Simulation summary

Compound & Case & Functional & Remark & Result \\
\hline
clean W(110) & reaction HfCp2Cl2 → C10H9Cl2Hf* + H* (by C-H scission; HfCp2Cl2 = dichlorobis(cyclopentadienyl)hafnium) at a full inhibitor layer of butanethiol (bound by BuSH → C4H9S* + ½ H2; 6.1 per nm²), less one molecule per cell,, simulation cell cross-section 1.48 nm² & r2SCAN+rVV10 & the inhibitors move aside, over an unknown barrier; the reference layer relaxed to a lower form & partial charge of the reacting C atom at the transition state from Bader analysis -0.41 e; partial charge of the reacting H atom at the transition state from Bader analysis -0.12 e \\
bare Cu(110) & reaction Ru(tmm)(CO)3 → Ru(tmm)(CO)2* + CO* (Ru(tmm)(CO)3 = tricarbonyl(trimethylenemethane)ruthenium) at a full inhibitor layer of aniline (bound by aniline → C6H6N* + ½ H2; 3.7 per nm²), 1.08 nm² cell, gas at 10 Pa & transition-state theory on rev-vdW-DF2//r2SCAN+rVV10 & not checked against measurements; from a constrained structure, not a true saddle; with estimated vibrations & Arrhenius activation energy at 250 °C, relative to the adsorbed state 1.29 eV; log10 of the forward rate constant from the adsorbed state (s⁻¹) at 250 °C 0.1; decadic logarithm of the reverse reaction rate constant, k in s⁻¹, at 250 °C 5.5; lg(r$_{f}$ / s⁻¹) per site, reverse reaction excluded, T = 250 °C -9.4 \\
bare C54-phase TiSi$_{2}$(001) & H2 adsorbed on a full inhibitor layer of trimethoxy(propyl)silane (bound by Si(nPr)(OMe)3 → SiC5H13O2* + CH3O*; 1.3 per nm²), simulation cell cross-section 1.57 nm² & rev-vdW-DF2//r2SCAN+rVV10 & r2SCAN+rVV10 missed its lab check on layers' densities and losses; the slab has a lower form & adsorption energy of the intact molecule, negative when bound -0.35 eV \\
bare TiN(100) & reaction [C5H8N]* + Ru(tmm)(CO)3 → [C5H8N]Ru(tmm)(CO)2* + CO (Ru(tmm)(CO)3 = tricarbonyl(trimethylenemethane)ruthenium) at a full inhibitor layer of pentanenitrile (bound by BuCN → C5H8N* + ½ H2; 2.8 per nm²), 1.78 nm² cell, gas at 10 Pa & transition-state theory on rev-vdW-DF2//r2SCAN+rVV10 & not checked against measurements; its electronic state is in doubt; with estimated vibrations & Arrhenius activation energy at 250 °C, relative to the adsorbed state 1.90 eV; log10 of the forward rate constant from the adsorbed state (s⁻¹) at 250 °C -5.2 \\
clean c-TaN(100), distorted & (benzene)(1,3-cyclohexadiene)ruthenium adsorbed, simulation cell cross-section 1.54 nm² & r2SCAN+rVV10 & not checked against measurements; a structure isn't fully relaxed; crowded by its periodic images; the adsorbed molecule has a nearly broken bond; the ideal slab's distortion is peculiar to this cell & adsorption energy of the intact molecule, negative when bound -3.41 eV \\
H-terminated Ru(0001) with one H atom in every fcc hollow & reaction Hf(MeCp)2Me(OMe) → Hf(MeCp)2(OMe)* + Me* (Hf(MeCp)2Me(OMe) = methoxo(methyl)bis(methylcyclopentadienyl)hafnium), 10 Pa gas pressure, 1.01 nm² cell & transition-state theory on r2SCAN+rVV10 & this method missed its lab check on sticking probabilities; another reaction may be faster; crowded by its periodic images; from a constrained structure, not a true saddle; the product can fall back, so it assumes a further step that takes 1 s; with estimated vibrations & common logarithm of the net per-site reaction rate in s⁻¹ at 150 °C, competition from other reactions ignored -13.0; common logarithm of the net per-site reaction rate in s⁻¹ at 250 °C, competition from other reactions ignored -13.6; common logarithm of the net per-site reaction rate in s⁻¹ at 350 °C, competition from other reactions ignored -13.9; common logarithm of the net per-site reaction rate in s⁻¹ at 450 °C, competition from other reactions ignored -14.1 \\
Si(100)-(2×1), with one NH2 and one H on each dimer, and every NH2 on the same side of the row & reaction N-H* + MoCl5 → N-MoCl4* + HCl, 1.18 nm² cell & HSE06-D3(BJ)//r2SCAN+rVV10 & not checked against measurements; its electronic state is in doubt; other bonds change too & overall reaction energy, separated reactants to separated products -0.65 eV \\
amorphous HfO2 with 6.7 OH per nm² & reaction O-[C6H12BO2]* + Hf(NMe2)4 → O-Hf(NMe2)3* + [C6H12BO2]NMe2 (Hf(NMe2)4 = tetrakis(dimethylamido)hafnium) at a full inhibitor layer of pinacolborane (bound by HBpin + H* → BC6H12O2* + H2; 3.3 per nm²), less one molecule per cell,, 1.19 nm² cell & optB88-vdW//r2SCAN+rVV10 & not checked against measurements; one patch of a glass that a learned potential made & reaction energy to the adsorbed products, relative to the separated reactants -0.15 eV; overall reaction energy, separated reactants to separated products -0.11 eV \\